Calculated properties

Calculations on GaIrNi (space group C2/m, no. 12) with r2SCAN yield a Ni 3d partial density of states at the Fermi level per eV per Ni atom of 0.62, an Ir 5d partial density of states at the Fermi level per eV per Ir atom of 0.50, a Ga 4s partial density of states at the Fermi level per eV per Ga atom of 0.021 and a Ga 4p partial density of states at the Fermi level per eV per Ga atom of 0.12.
With r2SCAN, we obtain for Bi$_{2}$Pd$_{3}$Pt$_{2}$ (space group C2/m, no. 12) a Pd 4d partial density of states at the Fermi level per eV per Pd atom of 0.45, a Pt 5d partial density of states at the Fermi level per eV per Pt atom of 0.52, a Bi 6s partial density of states at the Fermi level per eV per Bi atom of 0.087 and a Bi 6p partial density of states at the Fermi level per eV per Bi atom of 0.49.